First-principles data

NiSi2Zr (Pmn21) by r²SCAN -> N(E) within ~0.2 eV of EF 0.275 states/eV per atom
Al4Ni (I4/m), +2.4% biaxial strain in the (001) plane, other dimensions held by OFR2 -> N(E) within ~0.2 eV of EF 0.435 states/eV per atom
BaCaTaNbO6 (F-43m), on the lattice of BaSrTaNbO6 by rSCAN -> N(E) within ~0.2 eV of EF 0.270 states/eV per atom
AlB2-type B2W by optB88-vdW -> N(E) within ~0.2 eV of EF 0.499 states/eV per atom, average Fermi velocity 6.883 10⁵ m/s, Hill shear modulus 148.2 GPa, VRH Young's modulus 384.3 GPa, C11 609.7 GPa, C12 150.7 GPa
Cu2MnPd4Pt2 (Imm2) by GGA-PBEsol -> N(E) within ~0.2 eV of EF 0.715 states/eV per atom, spin polarization P close to the Fermi level 12.49 %, largest local magnetic moment (spin contribution) 3.624 μ_B
Pt8Ag (I4/mmm) by r²SCAN -> N(E) within ~0.2 eV of EF 1.102 states/eV per atom
OSe4Y5 (I4/m) by TASK -> N(E) within ~0.2 eV of EF 0.481 states/eV per atom
Ge3C2 (I-4m2), at 2 GPa by rev-vdW-DF2 -> N(E) within ~0.2 eV of EF 0.313 states/eV per atom
In3Pd2PtTi3 (P-62m) by LDA -> N(E) within ~0.2 eV of EF 0.875 states/eV per atom, largest local magnetic moment (spin contribution) 0.000 μ_B
PdV4 (Fmmm), at 8 GPa by mBEEF -> N(E) within ~0.2 eV of EF 1.176 states/eV per atom
Al5IrNi3Ru (P4mm), +3% biaxial strain in the (001) plane by SCAN -> N(E) within ~0.2 eV of EF 0.293 states/eV per atom
AlCuW (Imma) by OFR2 -> N(E) within ~0.2 eV of EF 0.308 states/eV per atom
AgPt6Zr (P4/mmm), +2.4% biaxial strain in the (001) plane by WC -> N(E) within ~0.2 eV of EF 0.943 states/eV per atom
HfTiLiCuSn4 (Pmm2) by AM05 -> N(E) within ~0.2 eV of EF 0.546 states/eV per atom
Pt3V (I4/mmm), on the lattice of VRu3 by GGA-PBEsol -> N(E) within ~0.2 eV of EF 0.930 states/eV per atom, average Fermi velocity 3.129 10⁵ m/s
Al3LaPd2RhY2 (Amm2) by mBEEF -> N(E) within ~0.2 eV of EF 0.648 states/eV per atom
Ti5In4Ge (P4/mmm) by GGA-PBEsol -> N(E) within ~0.2 eV of EF 0.776 states/eV per atom
cubic perovskite NbO3Sr (Pm-3m), at 5 GPa by LAK -> N(E) within ~0.2 eV of EF 0.238 states/eV per atom
CrPt6V (P4/mmm) by r²SCAN -> N(E) within ~0.2 eV of EF 1.010 states/eV per atom, spin polarization P close to the Fermi level 47.27 %, largest local magnetic moment (spin contribution) 3.391 μ_B
Co3Ga2Ni (P-3m1), on the lattice of Rh3NiGa2 by GGA-PBEsol -> N(E) within ~0.2 eV of EF 1.044 states/eV per atom, spin polarization P close to the Fermi level -38.14 %, largest local magnetic moment (spin contribution) 0.995 μ_B
SSb (F-43m) by rVV10 -> N(E) within ~0.2 eV of EF 0.709 states/eV per atom, average Fermi velocity 6.194 10⁵ m/s, energy relative to the P-3m1 phase 478.2 meV atom⁻¹
AgFeO4 (I-4), +1.6% biaxial strain in the (100) plane, other dimensions held by r²SCAN -> N(E) within ~0.2 eV of EF 0.367 states/eV per atom, spin polarization P close to the Fermi level 65.06 %, largest local magnetic moment (spin contribution) 1.101 μ_B
1T-MoS2, at 2 GPa by rev-vdW-DF2 -> N(E) within ~0.2 eV of EF 0.456 states/eV per atom, average Fermi velocity 3.876 10⁵ m/s
Sr2RhFeSn2 (P-4m2) by GGA-PBEsol (remark: not the ground state) -> N(E) within ~0.2 eV of EF 1.077 states/eV per atom, spin polarization P close to the Fermi level -24.28 %, largest local magnetic moment (spin contribution) 2.276 μ_B